crystal & symmetry & case & method & ⁶⁹Ga quadrupole coupling constant [MHz] & net spin within the atom's Voronoi cell [electrons] \\
\hline
wurtzite GaN & P63mc & As on N's site next to Cd on Ga's site, charge 0, spin 1/2, about Cs symmetry, nucleus: Ga with 4 N at 1.93 to 1.95 Å, 4.93 Å from the atom with the most spin, mean of 2 alike & DD-PBE0 on HSE06 geometries & -5.76 & 0.004 \\